Computed values

PBEsol run on C15 NbCo2 [Fd-3m], As substituting for Co, 1 in 16 finished: N(E) within ~0.4 eV of E_F = 1.408 states/eV per atom
SG4 run on monoclinic hafnium tantalum carbide HfTa5C6 [No. 12], neutral vacancy on the C sublattice (V_C) (site 1 of 2), 36-atom cell finished: N(E) within ~0.4 eV of E_F = 0.303 states/eV per atom
PBEsol run on rhombohedral palladium telluride Pd3Te8 [No. 148], substitutional Sn on the Pd site (Sn_Pd), 1 in 9 finished: N(E) within ~0.4 eV of E_F = 0.533 states/eV per atom
PBEsol run on Al6NAsSb4 [C2], Te substituting for Sb (site 1 of 4), 12.5% Te finished: N(E) within ~0.4 eV of E_F = 0.144 states/eV per atom
r2SCAN+SOC run on Ta5AlSi2 [Fmmm], Sn substituting for Al, 1 in 4 finished: N(E) within ~0.4 eV of E_F = 0.260 states/eV per atom
HSE06 run on monoclinic Sr-Ca-Ag-Al compound Sr2CaAg2Al7 [No. 12], neutral vacancy on the Sr sublattice (V_Sr), 36-atom cell finished: N(E) within ~0.4 eV of E_F = 0.358 states/eV per atom
TM run on C15 Rh2Pu, substitutional Pd on the Rh site (Pd_Rh), 1 in 16 (remark: doubtful: the cells may be in different spin or electronic states, so their differences needn't come from the stated change) finished: N(E) within ~0.4 eV of E_F = 1.998 states/eV per atom, electron spin polarization in an energy window around E_F = 74.55 %, net spin magnetisation per cell = 38.77 Bohr magnetons, largest local magnetic moment (spin contribution) = 5.058 Bohr magnetons
MS-PBEl run on ZrTi3Mn2 [P4/mmm] finished: N(E) within ~0.4 eV of E_F = 1.016 states/eV per atom